RS-DDH predicts that Pb2Ge2STe3 (R3m) (+1.2% biaxial strain in the (0001) plane) has a computed energy gap of 1.0 eV. WC gives Zr2Ti2PbP (I4mm) a computed energy gap of 0.0 eV.